{"formula": "clean (-111)-oriented monoclinic HfO2 surface", "case": "surface Hf atom (bonded to 6 O, and to F of the adsorbate; 1.3 Å below the adsorbate-free surface's top heavy atom; one of 2 alike) beside reacted SiF4 (split into F3Si (on Hf and O) and F (on Hf)), surface concentration Γ = 0.76 nm⁻²", "xc": "HSE06 ΔSCF on r2SCAN+rVV10 geometries", "remark": "its lab check passed, but had no case like this; its calibration, in a metal, may not carry over; other products may be lower; less sure for a transition metal in a compound", "BE(Hf 4f7/2) relative to E_vac of the surface prior to adsorption (single-line experimental calibration) [eV]": 21.65}